Relaxed structures from a DFT study of these cases:
- an N dangling bond (backed by three Ga) with S in place of the N near the interface of SiO2 on the polar faces of GaN
- an N dangling bond (backed by three Ga) near the interface of SiO2 on the polar faces of GaN

They can include metastable forms and reference structures, such as a clean host or a free molecule. Learned potentials proposed many of the starting structures, and made any amorphous part.

A periodic cell (Ga79H5N74O73SSi33, charge +1, net moment 1 μB), relaxed in r2SCAN:
265
Lattice="11.4786 0 0 -0.4415 11.4701 0 0.483 -0.349 25.1699" pbc="T T T"
S 7.186 2.001 0.404
N 2.311 8.852 0.41
N 8.497 7.203 0.525
N 4.586 11.103 0.563
N 9.444 4.226 0.704
N 3.25 5.752 0.743
N 0.155 6.5 0.713
N 5.421 8.045 0.669
N 1.901 0.456 0.843
N 6.283 5.012 0.809
N 10.718 9.572 0.83
N 7.728 10.352 0.805
N 10.351 1.191 0.892
N 4.088 2.755 0.921
N 1.02 3.478 0.854
Ga 4.061 9.36 1.213
Ga 3.732 0.901 1.329
Ga 8.082 5.459 1.339
Ga 1.898 7.085 1.28
Ga 10.287 7.748 1.27
Ga 7.225 8.552 1.323
Ga 1.036 10.091 1.329
Ga 6.736 0.037 1.393
Ga 11.17 4.773 1.389
Ga 4.995 6.287 1.435
Ga 0.592 1.707 1.505
Ga 9.097 2.484 1.471
Ga 5.806 3.316 1.542
Ga 2.753 4.015 1.459
Ga 9.456 10.901 1.484
N 10.267 7.788 3.249
N 4.1 9.336 3.208
N 6.759 0.135 3.326
N 3.691 0.913 3.308
N 11.166 4.741 3.334
N 8.083 5.511 3.293
N 4.994 6.288 3.348
N 1.912 7.064 3.254
N 7.201 8.551 3.272
N 1.034 10.082 3.281
N 0.596 1.69 3.42
N 8.974 2.458 3.394
N 5.865 3.23 3.434
N 2.777 3.994 3.378
N 9.424 10.859 3.405
Ga 0.135 6.541 3.928
Ga 5.426 8.083 3.947
Ga 2.36 8.831 3.945
Ga 1.926 0.39 3.97
Ga 10.305 1.174 4.039
Ga 7.197 1.925 3.987
Ga 4.086 2.692 4.019
Ga 1.01 3.484 4.016
Ga 9.4 4.259 3.999
Ga 6.329 5.028 4.013
Ga 3.221 5.788 3.975
Ga 8.524 7.286 3.96
Ga 10.752 9.556 3.954
Ga 7.649 10.33 3.979
Ga 4.545 11.099 3.962
N 1.905 0.391 5.917
N 7.181 1.928 5.924
N 1.006 3.47 5.938
N 9.383 4.254 5.932
N 6.314 5.016 5.943
N 3.236 5.773 5.909
N 0.137 6.532 5.888
N 8.514 7.291 5.911
N 5.435 8.066 5.905
N 2.36 8.839 5.897
N 10.756 9.568 5.901
N 7.642 10.335 5.924
N 4.553 11.102 5.917
N 10.295 1.171 5.974
N 4.085 2.702 5.956
Ga 8.944 2.458 6.548
Ga 1.915 7.05 6.523
Ga 6.762 0.143 6.571
Ga 3.658 0.901 6.568
Ga 0.604 1.679 6.581
Ga 5.868 3.224 6.566
Ga 2.758 4.003 6.574
Ga 11.161 4.74 6.554
Ga 8.065 5.521 6.613
Ga 4.991 6.286 6.59
Ga 10.281 7.803 6.553
Ga 7.197 8.561 6.587
Ga 4.12 9.325 6.586
Ga 1.024 10.091 6.586
Ga 9.422 10.827 6.558
N 1.935 7.05 8.444
N 6.769 0.143 8.523
N 3.648 0.904 8.511
N 0.613 1.671 8.531
N 8.925 2.455 8.47
N 5.851 3.23 8.506
N 2.724 4.013 8.507
N 11.148 4.718 8.489
N 4.995 6.278 8.545
N 10.269 7.801 8.498
N 7.203 8.562 8.544
N 4.133 9.32 8.55
N 9.439 10.814 8.5
N 8.04 5.512 8.567
N 1.022 10.096 8.557
Ga 10.273 1.176 9.03
Ga 0.165 6.525 9.018
Ga 7.168 1.95 9.144
Ga 4.056 2.731 9.075
Ga 9.379 4.221 9.145
Ga 4.551 11.136 9.137
Ga 1.913 0.4 9.242
Ga 0.983 3.462 9.205
Ga 3.22 5.776 9.192
Ga 8.519 7.288 9.212
Ga 5.465 8.032 9.22
Ga 2.342 8.799 9.155
Ga 10.751 9.546 9.219
Ga 7.678 10.347 9.179
Ga 6.269 4.987 9.251
N 10.235 1.186 10.904
N 0.228 6.523 10.88
N 3.989 2.76 10.954
N 7.125 1.957 11.089
N 9.359 4.205 11.081
N 3.229 5.766 11.11
N 2.379 8.799 11.099
N 7.741 10.369 11.123
N 4.536 11.153 11.112
N 0.903 3.432 11.223
N 8.513 7.27 11.182
N 5.487 8.052 11.234
N 10.789 9.487 11.248
N 1.93 0.408 11.294
N 6.217 4.955 11.256
Ga 4.132 9.345 11.498
Ga 11.108 4.845 11.621
Ga 6.8 0.16 11.711
Ga 0.434 1.574 11.719
Ga 8.922 2.416 11.681
Ga 5.719 3.119 11.735
Ga 10.351 7.596 11.687
Ga 9.538 10.907 11.691
Ga 3.751 1.049 11.757
Ga 2.723 4.001 11.804
Ga 8.017 5.45 11.775
Ga 1.898 7 11.8
Ga 7.274 8.616 11.892
Ga 1.092 10.032 11.915
Ga 4.917 6.267 11.967
O 10.623 6.046 13.068
O 10.948 0.316 13.198
O 4.868 2.026 13.209
H 2.744 3.934 13.327
H 1.683 6.92 13.306
O 6.629 -0.182 13.445
O 8.917 1.971 13.438
O 8.168 5.309 13.564
O 7.408 8.925 13.685
O 1.436 9.736 13.656
O 4.807 6.369 13.79
Si 9.591 5.574 14.249
Si 9.807 0.913 14.265
Si 7.061 10.339 14.405
Si 4.94 2.406 14.814
O 8.48 11.108 14.761
O 6.041 3.617 14.87
O 3.162 8.07 14.907
Si 2.365 9.476 14.929
O 3.518 10.635 14.931
O 10.118 4.231 14.952
Si 3.929 6.662 15.115
O 3.493 2.896 15.341
O 2.812 5.476 15.305
O 9.611 6.812 15.293
O 10.565 1.666 15.477
O 5.413 1.177 15.741
O 0.963 3.494 15.659
O 6.075 10.21 15.701
Si 10.877 3.196 15.928
Si 2.473 4.017 15.914
O 7.354 5.81 16.038
Si 4.713 11.055 15.951
Si 6.758 4.286 16.164
O 1.499 9.547 16.279
Si 8.494 6.92 16.443
O 4.776 6.768 16.536
O 7.884 3.263 16.699
O 8.126 8.49 16.651
O 10.439 9.825 16.82
O 5.601 4.417 17.301
O 10.337 3.35 17.467
O 2.581 4.122 17.503
Si 0.433 9.534 17.461
Si 8.963 9.623 17.467
O 4.193 10.764 17.458
O 8.053 10.949 17.66
Si 5.255 5.913 17.85
O 9.094 6.46 17.877
Si 8.808 3.182 18.038
O 0.475 8.101 18.236
O 0.836 10.709 18.515
O 6.58 6.404 18.695
O 8.569 1.794 18.813
Si 2.719 4.873 18.904
O 4.043 5.81 18.914
Si 4.826 -0.166 18.967
Si 7.956 0.309 18.96
O 9.321 9.17 18.993
O 6.359 0.319 19.099
O 8.336 4.336 19.087
Si 8.114 5.943 19.062
O 3.905 1.159 19.189
O 1.443 5.807 19.23
Si 0.951 7.308 19.564
O 2.865 3.65 19.938
Si 1.097 -0.162 20.007
O 3.99 10.094 20.004
O 1.475 1.411 20.078
Si 2.961 2.065 20.149
O 2.197 8.111 20.218
Si 9.345 10.077 20.341
O 8.064 11.051 20.31
O 8.571 6.575 20.475
O 10.622 11.054 20.486
O 11.195 7.17 20.623
Si 2.815 9.429 20.916
O 1.654 10.556 21.043
Si 9.738 7.359 21.277
O 9.379 8.931 21.471
O 3.629 1.999 21.62
O 5.434 0.056 22.276
O 3.219 8.991 22.45
Si 4.632 1.376 22.659
O 9.704 6.756 22.813
O 5.848 2.339 23.217
O 5.696 8.915 23.346
O 11.145 4.59 23.52
O 1.173 7.596 23.457
O 9.864 2.263 23.56
O 4.989 4.333 23.629
O 8.489 4.503 23.636
O 2.387 4.952 23.588
O 7.372 11.1 23.618
O 1.125 1.185 23.727
O 6.994 6.49 23.681
O 4.357 6.798 23.744
Ga 5.621 10.661 23.745
O 8.284 8.565 23.846
Si 2.272 8.706 23.757
O 9.935 10.618 23.828
O 3.704 0.894 23.924
Ga 0.837 5.874 23.929
O 1.546 10.162 23.881
Si 9.888 3.777 24.049
Ga 6.743 4.453 24.047
Si 8.598 6.999 23.955
Ga 10.853 0.878 24.083
Si 3.815 5.316 24.137
Si 5.749 7.55 24.083
Si 8.461 10.118 24.193
Si 2.271 0.231 24.262
H 1.512 3.083 25
H 11.152 9.345 24.984
H 4.653 2.456 25.077

A periodic cell (Ga79H5N74O73SSi33, charge +3, net moment 1 μB), relaxed in r2SCAN:
265
Lattice="11.4786 0 0 -0.4415 11.4701 0 0.483 -0.349 25.1699" pbc="T T T"
S 7.226 2.027 0.387
N 2.351 8.868 0.399
N 8.544 7.221 0.525
N 4.627 11.13 0.555
N 9.49 4.247 0.708
N 3.293 5.774 0.75
N 0.2 6.517 0.723
N 5.463 8.069 0.664
N 1.946 0.483 0.837
N 6.331 5.042 0.816
N 10.763 9.596 0.826
N 7.769 10.378 0.801
N 10.392 1.213 0.886
N 4.133 2.782 0.92
N 1.065 3.502 0.858
Ga 4.103 9.384 1.193
Ga 3.777 0.929 1.315
Ga 8.131 5.481 1.337
Ga 1.943 7.107 1.273
Ga 10.334 7.771 1.26
Ga 7.27 8.576 1.308
Ga 1.083 10.115 1.313
Ga 6.779 0.066 1.378
Ga 11.214 4.792 1.392
Ga 5.038 6.312 1.431
Ga 0.632 1.731 1.494
Ga 9.138 2.505 1.46
Ga 5.853 3.341 1.532
Ga 2.798 4.039 1.46
Ga 9.499 10.925 1.473
N 4.147 9.365 3.202
N 6.81 0.166 3.319
N 3.738 0.944 3.303
N 11.213 4.77 3.345
N 8.134 5.538 3.297
N 1.96 7.093 3.256
N 10.316 7.816 3.25
N 7.252 8.578 3.266
N 1.083 10.111 3.277
N 0.641 1.721 3.416
N 9.022 2.486 3.391
N 5.917 3.258 3.43
N 2.824 4.024 3.386
N 5.042 6.316 3.351
N 9.473 10.889 3.401
Ga 1.973 0.422 3.948
Ga 0.184 6.571 3.916
Ga 8.572 7.314 3.948
Ga 5.478 8.113 3.926
Ga 2.409 8.861 3.928
Ga 10.798 9.587 3.937
Ga 4.596 11.13 3.938
Ga 10.352 1.203 4.026
Ga 7.248 1.955 3.975
Ga 4.14 2.722 4
Ga 1.057 3.511 4.009
Ga 9.446 4.284 3.994
Ga 6.38 5.055 4
Ga 3.269 5.821 3.964
Ga 7.698 10.358 3.96
N 1.954 0.43 5.91
N 7.24 1.964 5.923
N 4.146 2.738 5.949
N 1.056 3.504 5.946
N 9.433 4.281 5.941
N 6.37 5.047 5.942
N 3.288 5.814 5.914
N 0.19 6.568 5.896
N 8.565 7.318 5.912
N 5.493 8.099 5.895
N 2.412 8.871 5.899
N 10.801 9.603 5.897
N 7.697 10.367 5.917
N 4.609 11.14 5.902
N 10.347 1.205 5.975
Ga 6.822 0.178 6.547
Ga 3.714 0.937 6.531
Ga 2.819 4.035 6.536
Ga 11.206 4.778 6.535
Ga 1.964 7.086 6.513
Ga 10.328 7.838 6.53
Ga 4.182 9.363 6.545
Ga 1.069 10.129 6.545
Ga 9.47 10.866 6.546
Ga 0.65 1.712 6.568
Ga 9 2.485 6.55
Ga 5.929 3.257 6.552
Ga 8.118 5.55 6.605
Ga 5.053 6.322 6.561
Ga 7.253 8.595 6.568
N 6.835 0.182 8.506
N 3.706 0.947 8.487
N 8.989 2.48 8.491
N 5.917 3.267 8.509
N 2.795 4.054 8.483
N 11.193 4.769 8.491
N 5.061 6.317 8.538
N 1.984 7.094 8.477
N 10.317 7.839 8.492
N 7.262 8.596 8.538
N 4.204 9.365 8.522
N 1.069 10.14 8.534
N 9.491 10.859 8.505
N 0.665 1.717 8.551
N 8.098 5.538 8.581
Ga 4.122 2.765 9.044
Ga 0.189 6.567 8.991
Ga 10.325 1.203 9.057
Ga 7.227 1.976 9.142
Ga 1.05 3.532 9.141
Ga 3.304 5.798 9.122
Ga 2.421 8.888 9.071
Ga 4.619 11.184 9.09
Ga 1.981 0.433 9.181
Ga 9.431 4.242 9.153
Ga 6.328 5.023 9.241
Ga 8.568 7.32 9.197
Ga 5.526 8.077 9.192
Ga 10.794 9.587 9.19
Ga 7.728 10.382 9.171
N 4.045 2.808 10.929
N 0.259 6.573 10.911
N 10.331 1.208 10.972
N 4.592 11.217 11.048
N 7.182 1.981 11.099
N 9.42 4.216 11.105
N 3.292 5.818 11.11
N 2.462 8.903 11.071
N 7.785 10.398 11.118
N 0.994 3.535 11.169
N 8.569 7.289 11.181
N 5.538 8.095 11.222
N 10.836 9.51 11.201
N 1.995 0.438 11.312
N 6.246 5.007 11.291
Ga 1.984 7.109 11.364
Ga 0.574 1.701 11.51
Ga 4.242 9.434 11.497
Ga 6.849 0.184 11.734
Ga 3.821 1.086 11.718
Ga 8.977 2.42 11.73
Ga 5.777 3.148 11.714
Ga 11.15 4.871 11.651
Ga 10.374 7.664 11.697
Ga 9.565 10.904 11.732
Ga 2.798 4.031 11.783
Ga 8.071 5.475 11.773
Ga 7.331 8.646 11.881
Ga 1.091 10.073 11.877
Ga 4.971 6.356 11.96
O 10.721 6.04 13.127
O 4.893 1.981 13.17
H 2.853 3.992 13.304
O 10.719 -0.049 13.361
O 8.816 1.806 13.428
O 6.022 11.003 13.363
O 8.223 5.303 13.556
O 1.39 9.376 13.559
O 7.462 8.827 13.691
O 4.512 6.703 13.764
Si 9.657 0.745 14.322
Si 9.64 5.529 14.269
Si 6.945 10.186 14.417
Si 4.917 2.3 14.784
O 5.975 3.547 14.888
O 10.134 4.144 14.921
Si 2.134 9.476 14.95
O 3.44 10.398 14.874
O 8.196 11.099 14.927
Si 3.849 6.509 15.198
O 3.449 2.736 15.314
O 2.784 5.295 15.272
O 9.613 6.726 15.357
O 2.677 7.84 15.392
O 10.468 1.553 15.47
O 5.358 1.007 15.634
O 0.924 3.324 15.675
O 5.903 9.974 15.662
Si 10.816 3.069 15.921
Si 2.429 3.829 15.928
Si 4.616 10.909 15.923
O 7.303 5.72 16.032
H 2.107 7.592 16.145
Si 6.721 4.195 16.186
O 1.245 9.747 16.224
Si 8.445 6.826 16.464
O 4.702 6.648 16.57
O 7.842 3.164 16.691
O 8.014 8.379 16.658
O 10.238 9.829 16.798
O 5.557 4.316 17.318
O 4.048 10.716 17.418
O 10.284 3.25 17.457
O 2.576 4.024 17.496
Si 0.219 9.598 17.467
Si 8.778 9.565 17.472
O 7.794 10.829 17.669
Si 5.209 5.788 17.913
O 9.037 6.376 17.899
Si 8.759 3.076 18.042
O 0.452 8.108 18.103
O 0.617 10.729 18.543
O 6.53 6.297 18.726
O 8.5 1.682 18.794
Si 4.659 -0.155 18.925
Si 2.617 4.805 18.898
O 3.975 5.702 18.941
Si 7.781 0.245 18.963
O 9.226 9.15 18.983
O 6.183 0.358 19.066
O 3.701 1.152 19.087
O 8.287 4.234 19.083
O 1.358 5.806 19.068
Si 8.074 5.841 19.091
Si 0.881 7.301 19.468
O 2.652 3.61 19.96
O 3.834 10.123 19.969
Si 0.925 -0.201 20.073
O 2.146 8.065 20.12
O 1.355 1.351 20.191
Si 2.832 2.023 20.158
Si 9.19 10.043 20.349
O 7.868 10.963 20.305
O 8.537 6.477 20.493
O 11.122 7.193 20.516
O 10.437 11.055 20.527
Si 2.706 9.382 20.881
O 1.471 10.425 21.037
Si 9.692 7.326 21.254
O 9.261 8.877 21.449
O 3.643 1.954 21.546
O 5.428 0.034 22.257
O 3.184 8.934 22.381
Si 4.652 1.377 22.614
O 9.731 6.76 22.796
O 5.889 2.342 23.106
O 5.694 8.934 23.342
O 11.188 4.607 23.518
O 1.164 7.621 23.479
O 9.896 2.284 23.561
O 2.429 4.97 23.591
O 7.409 11.108 23.601
O 1.156 1.198 23.718
O 5.029 4.317 23.664
O 8.535 4.54 23.652
O 7.027 6.507 23.675
O 4.399 6.801 23.739
Si 2.293 8.71 23.742
Ga 5.657 10.683 23.73
O 9.972 10.628 23.817
O 3.734 0.959 23.909
Ga 0.878 5.886 23.938
O 8.312 8.572 23.86
O 1.627 10.192 23.868
Si 8.636 7.004 23.954
Ga 10.885 0.893 24.072
Si 9.932 3.797 24.051
Ga 6.785 4.493 24.05
Si 3.86 5.323 24.141
Si 5.783 7.569 24.076
Si 8.498 10.13 24.187
Si 2.316 0.265 24.255
H 1.558 3.114 25.003
H 11.192 9.365 24.979
H 4.685 2.49 25.074

A periodic cell (Ga79H5N74O73SSi33, charge +3, net moment 1 μB), relaxed in r2SCAN:
265
Lattice="11.4786 0 0 -0.4415 11.4701 0 0.483 -0.349 25.1699" pbc="T T T"
S 7.214 2.006 0.39
N 2.339 8.851 0.399
N 8.53 7.2 0.52
N 4.614 11.109 0.553
N 9.476 4.229 0.704
N 3.279 5.756 0.743
N 0.187 6.502 0.715
N 5.45 8.048 0.661
N 1.933 0.465 0.831
N 6.314 5.019 0.808
N 10.75 9.576 0.823
N 7.757 10.355 0.798
N 10.378 1.195 0.882
N 4.117 2.762 0.916
N 1.05 3.484 0.852
Ga 4.09 9.364 1.193
Ga 3.762 0.909 1.312
Ga 8.114 5.461 1.332
Ga 1.929 7.089 1.271
Ga 10.318 7.751 1.256
Ga 7.257 8.554 1.304
Ga 1.069 10.097 1.31
Ga 6.766 0.043 1.376
Ga 11.2 4.776 1.385
Ga 5.024 6.292 1.426
Ga 0.619 1.712 1.489
Ga 9.125 2.487 1.458
Ga 5.837 3.32 1.529
Ga 2.783 4.021 1.454
Ga 9.486 10.906 1.468
N 10.298 7.795 3.246
N 4.129 9.344 3.201
N 6.79 0.145 3.316
N 3.72 0.923 3.3
N 11.195 4.751 3.337
N 8.114 5.518 3.292
N 5.022 6.295 3.347
N 1.942 7.072 3.255
N 7.233 8.558 3.262
N 1.065 10.091 3.273
N 0.623 1.7 3.411
N 9.003 2.467 3.388
N 5.896 3.237 3.428
N 2.806 4.004 3.38
N 9.454 10.868 3.397
Ga 1.955 0.401 3.945
Ga 0.166 6.55 3.915
Ga 8.553 7.294 3.943
Ga 5.458 8.092 3.924
Ga 2.389 8.84 3.927
Ga 10.781 9.566 3.932
Ga 4.576 11.11 3.938
Ga 10.334 1.183 4.021
Ga 7.227 1.934 3.97
Ga 4.118 2.701 4.001
Ga 1.038 3.491 4.003
Ga 9.429 4.266 3.987
Ga 6.36 5.035 3.995
Ga 3.25 5.798 3.963
Ga 7.679 10.338 3.956
N 1.933 0.407 5.905
N 7.212 1.943 5.917
N 1.033 3.482 5.937
N 9.413 4.265 5.932
N 6.345 5.026 5.937
N 3.263 5.787 5.914
N 0.167 6.544 5.896
N 8.543 7.3 5.907
N 5.468 8.077 5.894
N 2.388 8.849 5.9
N 10.781 9.58 5.892
N 7.672 10.347 5.912
N 4.584 11.119 5.903
N 10.324 1.184 5.968
N 4.118 2.715 5.95
Ga 6.796 0.158 6.544
Ga 3.687 0.914 6.539
Ga 8.974 2.469 6.533
Ga 5.901 3.236 6.548
Ga 2.788 4.009 6.545
Ga 11.187 4.75 6.536
Ga 1.942 7.062 6.51
Ga 10.306 7.816 6.527
Ga 4.158 9.342 6.545
Ga 1.046 10.111 6.547
Ga 9.448 10.843 6.535
Ga 0.63 1.691 6.56
Ga 8.095 5.531 6.596
Ga 5.027 6.298 6.558
Ga 7.23 8.575 6.562
N 6.805 0.161 8.507
N 3.674 0.92 8.497
N 0.639 1.691 8.529
N 8.955 2.469 8.468
N 5.882 3.248 8.505
N 2.752 4.022 8.496
N 11.175 4.734 8.494
N 5.031 6.292 8.536
N 1.96 7.068 8.474
N 10.294 7.817 8.492
N 7.237 8.577 8.533
N 4.176 9.344 8.527
N 1.041 10.123 8.54
N 9.467 10.832 8.491
N 8.069 5.523 8.569
Ga 10.3 1.191 9.017
Ga 4.09 2.74 9.048
Ga 0.163 6.536 8.981
Ga 7.2 1.962 9.127
Ga 9.403 4.229 9.137
Ga 3.274 5.765 9.123
Ga 2.388 8.863 9.065
Ga 4.59 11.164 9.098
Ga 1.94 0.422 9.208
Ga 1.01 3.478 9.183
Ga 6.302 5.001 9.235
Ga 8.543 7.3 9.19
Ga 5.501 8.053 9.183
Ga 10.771 9.566 9.188
Ga 7.706 10.364 9.158
N 10.267 1.202 10.903
N 4.012 2.783 10.935
N 0.231 6.543 10.897
N 7.149 1.972 11.084
N 9.387 4.217 11.086
N 3.262 5.778 11.115
N 2.425 8.865 11.068
N 7.768 10.383 11.112
N 4.567 11.186 11.074
N 0.936 3.455 11.224
N 8.542 7.274 11.171
N 5.516 8.073 11.21
N 10.812 9.496 11.23
N 1.957 0.418 11.311
N 6.223 4.986 11.286
Ga 1.954 7.07 11.351
Ga 4.202 9.393 11.473
Ga 11.125 4.84 11.647
Ga 6.829 0.176 11.71
Ga 3.783 1.065 11.722
Ga 0.464 1.597 11.69
Ga 8.945 2.422 11.68
Ga 5.744 3.131 11.714
Ga 10.349 7.633 11.696
Ga 9.555 10.921 11.681
Ga 2.748 3.987 11.797
Ga 8.044 5.462 11.769
Ga 4.948 6.33 11.948
Ga 7.31 8.63 11.865
Ga 1.086 10.06 11.883
O 10.701 6.053 13.108
O 10.937 0.261 13.21
O 4.881 1.997 13.179
H 2.831 3.976 13.318
O 8.893 1.915 13.422
O 6.135 11.156 13.407
O 8.213 5.316 13.556
O 1.443 9.466 13.587
O 7.442 8.853 13.668
O 4.545 6.711 13.754
Si 9.782 0.862 14.259
Si 9.629 5.558 14.262
Si 7.054 10.259 14.382
O 8.437 11.068 14.748
Si 4.931 2.329 14.789
O 5.992 3.576 14.889
O 10.143 4.196 14.94
O 3.567 10.364 14.885
Si 2.215 9.51 14.964
Si 3.885 6.534 15.189
O 3.467 2.762 15.329
O 2.821 5.323 15.274
O 9.617 6.773 15.331
O 2.698 7.849 15.362
O 10.522 1.612 15.481
O 5.378 1.051 15.657
O 0.947 3.392 15.683
O 6.069 10.098 15.68
Si 10.845 3.135 15.937
Si 2.46 3.866 15.937
Si 4.718 10.94 15.933
O 7.33 5.755 16.033
H 2.093 7.574 16.076
Si 6.744 4.228 16.183
O 1.343 9.786 16.251
Si 8.473 6.864 16.462
O 4.74 6.693 16.557
O 7.866 3.199 16.695
O 8.067 8.422 16.672
O 10.322 9.829 16.79
O 5.582 4.359 17.316
O 4.14 10.714 17.422
O 10.309 3.303 17.469
O 2.607 4.063 17.503
Si 0.298 9.61 17.476
Si 8.863 9.594 17.476
O 7.914 10.888 17.655
Si 5.243 5.836 17.904
O 9.073 6.401 17.89
Si 8.782 3.121 18.048
O 0.514 8.115 18.104
O 0.673 10.738 18.56
O 6.563 6.35 18.711
O 8.54 1.729 18.806
Si 4.733 -0.157 18.932
Si 2.667 4.836 18.907
O 4.01 5.755 18.933
Si 7.858 0.275 18.959
O 9.307 9.184 18.989
O 6.259 0.354 19.063
O 3.776 1.152 19.099
O 8.301 4.276 19.087
O 1.4 5.818 19.108
Si 8.102 5.885 19.084
Si 0.921 7.319 19.485
O 2.744 3.63 19.955
O 3.901 10.119 19.974
Si 0.991 -0.169 20.081
O 2.175 8.097 20.14
O 1.415 1.387 20.166
Si 2.901 2.041 20.151
O 7.944 10.994 20.3
Si 9.262 10.071 20.36
O 8.561 6.524 20.483
O 11.153 7.212 20.521
O 10.509 11.079 20.553
Si 2.76 9.406 20.894
O 1.554 10.482 21.048
Si 9.722 7.348 21.26
O 9.311 8.903 21.459
O 3.685 1.975 21.554
O 5.444 0.037 22.264
O 3.208 8.948 22.4
Si 4.665 1.373 22.633
O 9.737 6.756 22.793
O 5.889 2.338 23.165
O 5.701 8.915 23.336
O 11.178 4.591 23.515
O 1.177 7.6 23.458
O 9.881 2.27 23.557
O 5.017 4.316 23.642
O 8.528 4.536 23.649
O 2.416 4.951 23.585
O 7.404 11.091 23.603
O 1.143 1.181 23.712
O 7.017 6.488 23.669
O 4.385 6.791 23.737
Si 2.294 8.698 23.742
Ga 5.652 10.661 23.732
O 9.964 10.612 23.819
O 3.722 0.934 23.901
Ga 0.869 5.873 23.931
Si 8.629 6.98 23.945
O 8.309 8.551 23.853
O 1.606 10.17 23.868
Si 9.921 3.783 24.048
Ga 6.773 4.466 24.043
Ga 10.871 0.878 24.068
Si 3.845 5.311 24.134
Si 5.775 7.55 24.072
Si 2.302 0.244 24.248
Si 8.491 10.108 24.184
H 1.543 3.096 24.997
H 11.179 9.347 24.976
H 4.673 2.469 25.071
